Mg8RhPd2 (space group C2/m) by DFT-r2SCAN → Fermi-level DOS projected onto Rh 4d orbitals (per eV per Rh atom) 0.44, Fermi-level DOS projected onto Pd 4d orbitals (per eV per Pd atom) 0.10
Pd4Se (space group Fdd2) by DFT-r2SCAN → Fermi-level DOS projected onto Pd 4d orbitals (per eV per Pd atom) 0.42, Fermi-level DOS projected onto Se 4p orbitals (per eV per Se atom) 0.51
Ba3Rh3Sn (space group Cmcm) by DFT-r2SCAN → Fermi-level DOS projected onto Ba 5d orbitals (per eV per Ba atom) 0.36, Fermi-level DOS projected onto Rh 4d orbitals (per eV per Rh atom) 0.64, Fermi-level DOS projected onto Sn 5s orbitals (per eV per Sn atom) 0.062, Fermi-level DOS projected onto Sn 5p orbitals (per eV per Sn atom) 0.67
La2Ag4Al5 (space group Fmmm) by DFT-r2SCAN → Fermi-level DOS projected onto La 5d orbitals (per eV per La atom) 0.59, Fermi-level DOS projected onto La 4f orbitals (per eV per La atom) 0.092, Fermi-level DOS projected onto Ag 4d orbitals (per eV per Ag atom) 0.057, Fermi-level DOS projected onto Al 3p orbitals (per eV per Al atom) 0.32
CaZr4S8 (space group R-3m) by DFT-r2SCAN → Fermi-level DOS projected onto Ca 3d orbitals (per eV per Ca atom) 0.15, Fermi-level DOS projected onto Zr 4d orbitals (per eV per Zr atom) 0.87, Fermi-level DOS projected onto S 3p orbitals (per eV per S atom) 0.10
Ti3PdPt2ZnIn2 (space group Amm2) by DFT-r2SCAN → Fermi-level DOS projected onto Ti 3d orbitals (per eV per Ti atom) 0.45, Fermi-level DOS projected onto Pd 4d orbitals (per eV per Pd atom) 0.17, Fermi-level DOS projected onto Pt 5d orbitals (per eV per Pt atom) 0.20, Fermi-level DOS projected onto Zn 3d orbitals (per eV per Zn atom) 0.003, Fermi-level DOS projected onto In 5s orbitals (per eV per In atom) 0.016, Fermi-level DOS projected onto In 5p orbitals (per eV per In atom) 0.13
ScNi4Sn6 (space group I-42m) by DFT-r2SCAN → Fermi-level DOS projected onto Sc 3d orbitals (per eV per Sc atom) 0.94, Fermi-level DOS projected onto Ni 3d orbitals (per eV per Ni atom) 0.46, Fermi-level DOS projected onto Sn 5s orbitals (per eV per Sn atom) 0.10, Fermi-level DOS projected onto Sn 5p orbitals (per eV per Sn atom) 0.29
LaPd3Zn9 (space group C2/m) by DFT-r2SCAN → Fermi-level DOS projected onto La 5d orbitals (per eV per La atom) 1.64, Fermi-level DOS projected onto La 4f orbitals (per eV per La atom) 0.087, Fermi-level DOS projected onto Pd 4d orbitals (per eV per Pd atom) 0.22, Fermi-level DOS projected onto Zn 3d orbitals (per eV per Zn atom) 0.010
LaPd3Al2 (space group Cmcm) by DFT-r2SCAN → Fermi-level DOS projected onto La 5d orbitals (per eV per La atom) 0.75, Fermi-level DOS projected onto La 4f orbitals (per eV per La atom) 0.087, Fermi-level DOS projected onto Pd 4d orbitals (per eV per Pd atom) 0.18, Fermi-level DOS projected onto Al 3p orbitals (per eV per Al atom) 0.53
Sm6Co2Ga (space group Immm) by DFT-r2SCAN → Fermi-level DOS projected onto Sm 5d orbitals (per eV per Sm atom) 0.63, Fermi-level DOS projected onto Co 3d orbitals (per eV per Co atom) 0.43, Fermi-level DOS projected onto Ga 4s orbitals (per eV per Ga atom) 0.039, Fermi-level DOS projected onto Ga 4p orbitals (per eV per Ga atom) 0.35
WNi14Zn (space group P4/mmm) by DFT-r2SCAN → Fermi-level DOS projected onto W 5d orbitals (per eV per W atom) 0.60, Fermi-level DOS projected onto Ni 3d orbitals (per eV per Ni atom) 0.94, Fermi-level DOS projected onto Zn 3d orbitals (per eV per Zn atom) 0.007
Nb12InSn3 (space group Pmmm) by DFT-r2SCAN → Fermi-level DOS projected onto Nb 4d orbitals (per eV per Nb atom) 1.60, Fermi-level DOS projected onto In 5s orbitals (per eV per In atom) 0.037, Fermi-level DOS projected onto In 5p orbitals (per eV per In atom) 0.54, Fermi-level DOS projected onto Sn 5s orbitals (per eV per Sn atom) 0.036, Fermi-level DOS projected onto Sn 5p orbitals (per eV per Sn atom) 0.37
Cs2CaYbP2 (space group P-4m2) by r2SCAN+rVV10 → Fermi-level DOS projected onto Ca 3d orbitals (per eV per Ca atom) 0.006, Fermi-level DOS projected onto Yb 5d orbitals (per eV per Yb atom) 0.007, Fermi-level DOS projected onto Yb 4f orbitals (per eV per Yb atom) 1.97, Fermi-level DOS projected onto P 3p orbitals (per eV per P atom) 0.005
Ag6Al (space group I4/mmm) by DFT-r2SCAN → Fermi-level DOS projected onto Ag 4d orbitals (per eV per Ag atom) 0.044, Fermi-level DOS projected onto Al 3p orbitals (per eV per Al atom) 0.35
CaAgZn (space group Pnma) by DFT-r2SCAN → Fermi-level DOS projected onto Ca 3d orbitals (per eV per Ca atom) 0.58, Fermi-level DOS projected onto Ag 4d orbitals (per eV per Ag atom) 0.035, Fermi-level DOS projected onto Zn 3d orbitals (per eV per Zn atom) 0.005
TbPt2Ge2 (space group P4/nmm) by DFT-r2SCAN → Fermi-level DOS projected onto Tb 5d orbitals (per eV per Tb atom) 0.72, Fermi-level DOS projected onto Pt 5d orbitals (per eV per Pt atom) 0.37, Fermi-level DOS projected onto Ge 4s orbitals (per eV per Ge atom) 0.084, Fermi-level DOS projected onto Ge 4p orbitals (per eV per Ge atom) 0.34
La5AlS4 (space group I4/m) by r2SCAN+rVV10 → Fermi-level DOS projected onto La 5d orbitals (per eV per La atom) 0.50, Fermi-level DOS projected onto La 4f orbitals (per eV per La atom) 0.11, Fermi-level DOS projected onto Al 3p orbitals (per eV per Al atom) 0.48, Fermi-level DOS projected onto S 3p orbitals (per eV per S atom) 0.052
Rh5Sb (space group Cmmm) by DFT-r2SCAN → Fermi-level DOS projected onto Rh 4d orbitals (per eV per Rh atom) 1.18, Fermi-level DOS projected onto Sb 5s orbitals (per eV per Sb atom) 0.064, Fermi-level DOS projected onto Sb 5p orbitals (per eV per Sb atom) 0.11
ordered AuIn0.5Al0.5Se2 (space group I-4) by r2SCAN+rVV10 → Fermi-level DOS projected onto Au 5d orbitals (per eV per Au atom) 0.003, Fermi-level DOS projected onto In 5s orbitals (per eV per In atom) 0.00, Fermi-level DOS projected onto In 5p orbitals (per eV per In atom) 0.00, Fermi-level DOS projected onto Al 3p orbitals (per eV per Al atom) 0.00, Fermi-level DOS projected onto Se 4p orbitals (per eV per Se atom) 0.003
ScPSe (space group Pnma) by DFT-r2SCAN → Fermi-level DOS projected onto Sc 3d orbitals (per eV per Sc atom) 0.032, Fermi-level DOS projected onto P 3p orbitals (per eV per P atom) 0.036, Fermi-level DOS projected onto Se 4p orbitals (per eV per Se atom) 0.029
Ni2B (space group C2/m) by DFT-r2SCAN → Fermi-level DOS projected onto Ni 3d orbitals (per eV per Ni atom) 0.50, Fermi-level DOS projected onto B 2p orbitals (per eV per B atom) 0.18
La2Mg4NiAu (space group Amm2) by DFT-r2SCAN → Fermi-level DOS projected onto La 5d orbitals (per eV per La atom) 0.97, Fermi-level DOS projected onto La 4f orbitals (per eV per La atom) 0.086, Fermi-level DOS projected onto Ni 3d orbitals (per eV per Ni atom) 0.31, Fermi-level DOS projected onto Au 5d orbitals (per eV per Au atom) 0.038
Fe5Si3 (space group P63/mcm) by DFT-r2SCAN → Fermi-level DOS projected onto Fe 3d orbitals (per eV per Fe atom) 0.76, Fermi-level DOS projected onto Si 3p orbitals (per eV per Si atom) 0.12
Ca2MgPt4Sb3 (space group P-4m2) by DFT-r2SCAN → Fermi-level DOS projected onto Ca 3d orbitals (per eV per Ca atom) 0.32, Fermi-level DOS projected onto Pt 5d orbitals (per eV per Pt atom) 0.31, Fermi-level DOS projected onto Sb 5s orbitals (per eV per Sb atom) 0.048, Fermi-level DOS projected onto Sb 5p orbitals (per eV per Sb atom) 0.43
CaYMg2Au4 (space group R-3m) by DFT-r2SCAN → Fermi-level DOS projected onto Ca 3d orbitals (per eV per Ca atom) 0.56, Fermi-level DOS projected onto Y 4d orbitals (per eV per Y atom) 1.36, Fermi-level DOS projected onto Au 5d orbitals (per eV per Au atom) 0.064
V5Ru6Si (space group P2/m) by DFT-r2SCAN → Fermi-level DOS projected onto V 3d orbitals (per eV per V atom) 0.84, Fermi-level DOS projected onto Ru 4d orbitals (per eV per Ru atom) 0.43, Fermi-level DOS projected onto Si 3p orbitals (per eV per Si atom) 0.16
Li2AuGa (space group F-43m) by DFT-r2SCAN → Fermi-level DOS projected onto Au 5d orbitals (per eV per Au atom) 0.10, Fermi-level DOS projected onto Ga 4s orbitals (per eV per Ga atom) 0.058, Fermi-level DOS projected onto Ga 4p orbitals (per eV per Ga atom) 0.73
Li15Au4 (space group I-43d) by DFT-r2SCAN → Fermi-level DOS projected onto Au 5d orbitals (per eV per Au atom) 0.032
Sr2AgAuBi2 (space group P3m1) by r2SCAN+rVV10 → Fermi-level DOS projected onto Sr 4d orbitals (per eV per Sr atom) 0.014, Fermi-level DOS projected onto Ag 4d orbitals (per eV per Ag atom) 0.006, Fermi-level DOS projected onto Au 5d orbitals (per eV per Au atom) 0.014, Fermi-level DOS projected onto Bi 6s orbitals (per eV per Bi atom) 0.005, Fermi-level DOS projected onto Bi 6p orbitals (per eV per Bi atom) 0.051
Sr8RhAgAu2 (space group P2/m) by DFT-r2SCAN → Fermi-level DOS projected onto Sr 4d orbitals (per eV per Sr atom) 0.52, Fermi-level DOS projected onto Rh 4d orbitals (per eV per Rh atom) 0.14, Fermi-level DOS projected onto Ag 4d orbitals (per eV per Ag atom) 0.011, Fermi-level DOS projected onto Au 5d orbitals (per eV per Au atom) 0.020
Y2Rh5GeB2 (space group P4/mbm) by DFT-r2SCAN → Fermi-level DOS projected onto Y 4d orbitals (per eV per Y atom) 0.13, Fermi-level DOS projected onto Rh 4d orbitals (per eV per Rh atom) 0.21, Fermi-level DOS projected onto Ge 4s orbitals (per eV per Ge atom) 0.051, Fermi-level DOS projected onto Ge 4p orbitals (per eV per Ge atom) 0.14, Fermi-level DOS projected onto B 2p orbitals (per eV per B atom) 0.099
LaScZnGa (space group F-43m) by DFT-r2SCAN → Fermi-level DOS projected onto La 5d orbitals (per eV per La atom) 0.96, Fermi-level DOS projected onto La 4f orbitals (per eV per La atom) 0.12, Fermi-level DOS projected onto Sc 3d orbitals (per eV per Sc atom) 1.40, Fermi-level DOS projected onto Zn 3d orbitals (per eV per Zn atom) 0.014, Fermi-level DOS projected onto Ga 4s orbitals (per eV per Ga atom) 0.027, Fermi-level DOS projected onto Ga 4p orbitals (per eV per Ga atom) 0.16